## amorphous In2O3, O atom (neighbours In at 2.06 Å (which has 5 O), In at 2.12 Å (6 O), In at 2.15 Å (6 O); 3.86 Å from the defect) at an O vacancy (charge +2; the missing O was bonded to 4 In; nearest metals In at 2.1 Å, In at 2.1 Å, In at 2.6 Å, In at 3.0 Å and In at 3.5 Å), 1 eV broadening, energy scale calibrated to ZnO's measured peak
LAK with a full core hole on r2SCAN geometries results
remark: not checked against measurements; a learned potential made the glass
absolute height of the 1st of 3 peaks in the oxygen K-edge absorption spectrum: 0.96 Mb
σ_abs at O K-edge peak 2 of 3: 0.69 Mb
O K-edge XANES peak cross-section (peak 3 of 3): 0.74 Mb

## amorphous In-Ga oxide (In:Ga = 2:1), O atom (neighbours In at 2.08 Å (which has 5 O), In at 2.18 Å (6 O), In at 2.18 Å (6 O), In at 2.25 Å (6 O)), defect-free, quenched sample 4, 1 eV broadening, energy scale calibrated to ZnO's measured peak
r2SCAN with half a core hole results
remark: not checked against measurements; a learned potential made the glass
absolute height of the 1st of 2 peaks in the oxygen K-edge absorption spectrum: 1.10 Mb
σ_abs at O K-edge peak 2 of 2: 1.25 Mb

## amorphous InGaO_x (In/Ga = 1/2), O atom (neighbours Ga at 1.80 Å (which has 4 O), Ga at 1.92 Å (4 O), In at 2.22 Å (6 O); 3.12 Å from the defect) at an O vacancy (charge 0; the missing O was bonded to 3 Ga; nearest metals Ga at 1.5 Å, Ga at 1.6 Å, Ga at 2.6 Å, In at 3.1 Å and Ga at 3.4 Å), 1 eV broadening applied, energy calibrant: measured ZnO peak
r2SCAN with a full core hole results
remark: not checked against measurements; a learned potential made the glass
absolute height of the 1st of 4 peaks in the oxygen K-edge absorption spectrum: 1.22 Mb
σ_abs at O K-edge peak 2 of 4: 0.70 Mb
O K-edge XANES peak cross-section (peak 3 of 4): 0.85 Mb
σ_abs at the 4th of 4 O K-edge maxima: 0.46 Mb

## non-crystalline InGaZnO4 formed by cooling at 3 kelvin per picosecond, O atom (neighbours Ga at 1.77 Å (which has 3 O), Ga at 1.83 Å (4 O), Zn at 2.08 Å (5 O); 3.12 Å from the defect) at an O vacancy (charge +2; the missing O was bonded to 1 In, 1 Ga and 1 Zn; nearest metals In at 2.1 Å, Ga at 2.4 Å, Zn at 2.7 Å, Ga at 3.6 Å and Ga at 3.7 Å), 1 eV broadening applied, energy calibrant: measured ZnO peak
LAK with a full core hole on r2SCAN geometries results
remark: not checked against measurements; a learned potential made the glass; includes a lasting rearrangement of the glass
absolute height of the 1st of 5 peaks in the oxygen K-edge absorption spectrum: 0.38 Mb
σ_abs at O K-edge peak 2 of 5: 1.04 Mb
O K-edge XANES peak cross-section (peak 3 of 5): 0.88 Mb
σ_abs at the 4th of 5 O K-edge maxima: 0.43 Mb
σ_abs at the 5th of 5 O K-edge maxima: 0.40 Mb

## amorphous In-Ga-Zn-O (In:Ga:Zn = 3:2:1), O atom (neighbours Ga at 1.88 Å (which has 4 O), Ga at 2.02 Å (5 O), In at 2.29 Å (5 O), In at 2.39 Å (6 O)), defect-free, melt-quenched sample 4, broadened by 1 eV, energy scale aligned to the experimental peak of ZnO
LAK with a full core hole on r2SCAN geometries results
remark: not checked against measurements; a learned potential made the glass
absolute height of the 1st of 4 peaks in the oxygen K-edge absorption spectrum: 1.15 Mb
σ_abs at O K-edge peak 2 of 4: 0.85 Mb
O K-edge XANES peak cross-section (peak 3 of 4): 0.69 Mb
σ_abs at the 4th of 4 O K-edge maxima: 0.54 Mb

## amorphous In-Ga oxide (In:Ga = 1:5), O atom (neighbours Ga at 1.81 Å (which has 4 O), Ga at 1.84 Å (4 O), Ga at 2.04 Å (3 O); 2.94 Å from the defect) at an O vacancy (charge 0; the missing O was bonded to 4 Ga; nearest metals Ga at 1.5 Å, Ga at 2.0 Å, Ga at 2.3 Å, Ga at 2.4 Å and Ga at 3.3 Å), 1 eV broadening, energy scale calibrated to ZnO's measured peak
LAK with a full core hole on r2SCAN geometries results
remark: not checked against measurements; a learned potential made the glass
absolute height of the 1st of 2 peaks in the oxygen K-edge absorption spectrum: 1.12 Mb
σ_abs at O K-edge peak 2 of 2: 0.42 Mb

## amorphous In-Ga-Zn-O (In:Ga:Zn = 1:2:1), O atom (neighbours Ga at 1.82 Å (which has 4 O), Ga at 1.95 Å (5 O), Ga at 1.98 Å (5 O)), defect-free, melt-quenched sample 8, broadened by 1 eV, energy scale aligned to the experimental peak of ZnO
r2SCAN with a full core hole results
remark: not checked against measurements; a learned potential made the glass
absolute height of the 1st of 4 peaks in the oxygen K-edge absorption spectrum: 1.12 Mb
σ_abs at O K-edge peak 2 of 4: 0.91 Mb
O K-edge XANES peak cross-section (peak 3 of 4): 0.85 Mb
σ_abs at the 4th of 4 O K-edge maxima: 0.36 Mb

## amorphous In-Ga-Zn-O (In:Ga:Zn = 2:1:3), O atom (neighbours Zn at 1.90 Å (which has 4 O), Zn at 1.93 Å (4 O), In at 2.11 Å (6 O)), defect-free, melt-quenched sample 4, broadened by 1 eV, energy scale aligned to the experimental peak of ZnO
r2SCAN with a full core hole results
remark: not checked against measurements; a learned potential made the glass
absolute height of the 1st of 3 peaks in the oxygen K-edge absorption spectrum: 0.84 Mb
σ_abs at O K-edge peak 2 of 3: 0.98 Mb
O K-edge XANES peak cross-section (peak 3 of 3): 0.34 Mb

## amorphous In-Ga-Zn-O (In:Ga:Zn = 2:1:2), O atom (of a hydroxyl; neighbours Zn at 2.07 Å (which has 4 O), In at 2.27 Å (6 O), In at 2.37 Å (6 O); H at 0.970 Å; 0.97 Å from the defect) at interstitial H (charge +1; as a hydroxyl; nearest metals Zn at 2.4 Å, In at 2.7 Å, In at 2.7 Å, In at 2.8 Å and Zn at 2.9 Å), 1 eV broadening applied, energy calibrant: measured ZnO peak
r2SCAN with a full core hole results
remark: not checked against measurements; a learned potential made the glass
absolute height of the 1st of 2 peaks in the oxygen K-edge absorption spectrum: 1.35 Mb
σ_abs at O K-edge peak 2 of 2: 0.84 Mb

## amorphous GaZnO_x (Ga/Zn = 1/1), O atom (neighbours Ga at 1.84 Å (which has 4 O), Zn at 1.90 Å (4 O), Zn at 1.94 Å (4 O)), defect-free, melt-quenched sample 8, broadened by 1 eV, energy scale aligned to the experimental peak of ZnO
LAK with a full core hole on r2SCAN geometries results
remark: not checked against measurements; a learned potential made the glass
absolute height of the 1st of 2 peaks in the oxygen K-edge absorption spectrum: 1.23 Mb
σ_abs at O K-edge peak 2 of 2: 0.46 Mb

## amorphous In-Zn oxide (In:Zn = 2:1), O atom (neighbours Zn at 2.07 Å (which has 4 O), In at 2.14 Å (6 O), In at 2.18 Å (5 O), In at 2.25 Å (5 O)), defect-free, quenched sample 3, 1 eV broadening, energy scale calibrated to ZnO's measured peak
r2SCAN with a full core hole results
remark: not checked against measurements; a learned potential made the glass
absolute height of the 1st of 3 peaks in the oxygen K-edge absorption spectrum: 1.23 Mb
σ_abs at O K-edge peak 2 of 3: 0.59 Mb
O K-edge XANES peak cross-section (peak 3 of 3): 0.49 Mb

## amorphous InZnO_x (In/Zn = 1/5), O atom (neighbours Zn at 1.91 Å (which has 4 O), Zn at 1.94 Å (4 O), Zn at 1.95 Å (4 O), Zn at 2.11 Å (4 O)), defect-free, melt-quenched sample 4, broadened by 1 eV, energy scale aligned to the experimental peak of ZnO
LAK with a full core hole on r2SCAN geometries results
remark: not checked against measurements; a learned potential made the glass
O K-edge XANES peak cross-section (only peak): 1.10 Mb